Calculated properties

DFT-HSE06 predicts that a nitrogen antisite on the aluminum site in wurtzite aluminium nitride (charge -3, spin 1/2, about C1 symmetry, nucleus: Al with 4 N at 1.81 to 1.90 Å, 2.33 Å from the atom with the most spin) (remark: the isotropic part lacks core polarization) has an isotropic hyperfine parameter a for ²⁷Al of 4.73 MHz and an axial part b of the aluminum-27 hyperfine interaction (A∥ = A_iso + 2b) of 2.13 MHz.
ωB97X-D3(BJ) gives the reactant complex of the gas-phase oxidative addition Rh(C2H4)(acac) + HCl → RhH(C2H4)(acac)Cl (singlet; acac: acetylacetonate) an entropy minus the summed entropies of the isolated reactants, all at 1 bar and 298 K of -135.0 J/(mol K) and a q_Hirshfeld (first reactant fragment) of -0.17 e.